Simulation summary

Compound, Symmetry, Theory, Result
LiPt5, P4/mmm, DFT-PBEsol, DOS within ~0.2 eV of EF 1.349 states/eV per atom; modulus of rigidity (Hill average) 64.05 GPa; E_VRH 166.8 GPa; second-order elastic constant C11 349.4 GPa; second-order elastic constant C12 95.72 GPa; second-order elastic constant C13 112.2 GPa
GaRhSc, Pnma, PBEsol+DMFT, maximum long-time d-shell magnetic moment in the paramagnetic phase 0.022 Bohr magnetons; maximum short-time (τ = 0) d-shell moment 1.181 Bohr magnetons; quasiparticle mass renormalisation 1.025